DFT results

Q: What does HSE06 on r²SCAN geometries give for an H atom (neighbours In at 1.80 Å (which has 4 O), Zn at 2.17 Å (4 O); nearest O at 2.65 and 2.98 Å) at an O vacancy holding one H (charge +1; as H on metal; the missing O was bonded to 2 In and 2 Zn; nearest metals In at 2.2 Å, Zn at 2.3 Å, Zn at 3.2 Å, In at 3.3 Å and Ga at 3.5 Å) in reduced-density amorphous InGaZnO$_{4}$ (ρ = 5.24 g cm⁻³) (remark: such values missed their lab check, which had only other elements; a learned potential made the glass; includes a lasting rearrangement of the glass)?
A: The quadrupole coupling C_Q of ²H is 0.045 MHz and the field-gradient asymmetry η is 0.26.